Pm-3m NiAl(110) on I41/a BaMoO4(001) by r2SCAN+rVV10 (remark: this method failed a lab check: work of separation) → work of separation W_sep 0.924 J/m^2
t-ZrO2(001)/InGaAs2(001) [zincblende (100)] interface, fit 2 by r2SCAN+rVV10 with HSE06 band edges → VBM of the film relative to the substrate -4.25 eV, CBM of the film relative to the substrate 0.880 eV
Cs2O(10-14)/BaSnO3(100) interface by r2SCAN+rVV10 with HSE06 band edges → VBM of the film relative to the substrate 1.72 eV, CBM of the film relative to the substrate 1.40 eV
F-43m GaAs(110) on P42/mnm SnO2(100) by r2SCAN+rVV10 with HSE06 band edges → VBM of the film relative to the substrate 3.20 eV, CBM of the film relative to the substrate 1.65 eV
PrOCl(001)/CaSe(100) interface, fit 2 by r2SCAN+rVV10 with HSE06 band edges (remark: 4f levels left out) → VBM of the film relative to the substrate -3.02 eV, CBM of the film relative to the substrate 0.0240 eV
TaNi2(110) with a VIr3(111) overlayer, fit 2 by r2SCAN+rVV10 → work of separation W_sep 5.43 J/m^2, closest atomic contact across the interface 2.61 Å, contact potential difference Φ(film) − Φ(substrate) 0.655 eV
TiNiSn(110) with an Y3Al5O12(110) overlayer by r2SCAN+rVV10 → work of separation W_sep 2.16 J/m^2, closest atomic contact across the interface 1.85 Å, interfacial dipole shift -1.79 eV
Ag2O(100) with a PtTe2(0001) overlayer by r2SCAN+rVV10 → closest atomic contact across the interface 2.77 Å, interfacial dipole shift -0.133 eV
tetragonal GeO2(100) with a Nb5B6(010) overlayer by r2SCAN+rVV10 → closest atomic contact across the interface 1.91 Å, interfacial dipole shift -1.89 eV
Pm-3m CuAu3(111) on P41212 SiO2(101) by r2SCAN+rVV10 → closest atomic contact across the interface 1.93 Å, interfacial dipole shift -2.44 eV
Pm-3m Rb3AuO(110) on I-42d CuInS2(110) by r2SCAN+rVV10 → work of separation W_sep 0.899 J/m^2, closest atomic contact across the interface 1.99 Å, interfacial dipole shift -2.95 eV
Pb(001)/rock salt-structured TaC(001) by r2SCAN+rVV10 → work of separation W_sep 0.970 J/m^2, work of adhesion Wad (at most 2γ_metal) 0.933 J/m^2, equilibrium contact angle 0 deg, interlayer distance at the interface 2.80 Å
Ag(100)/ThOSe(001) stack by r2SCAN+rVV10 with HSE06 band edges (remark: this method failed a lab check: a barrier's change between two metals on one substrate) → ΦBn -0.268 eV, ΦBp 1.58 eV
Fm-3m Co(110) on I4/mcm CoSn2(101) by r2SCAN+rVV10 → work of separation W_sep 3.02 J/m^2, closest atomic contact across the interface 2.32 Å, contact potential difference Φ(film) − Φ(substrate) 0.122 eV
CuGaTe2(110)/InP(110) interface by r2SCAN+rVV10 with HSE06 band edges → VBM of the film relative to the substrate 0.665 eV, CBM of the film relative to the substrate 0.482 eV
ScO2 (space group C2/m) by DD-RSH-CAM → calculated E_gap 6.71 eV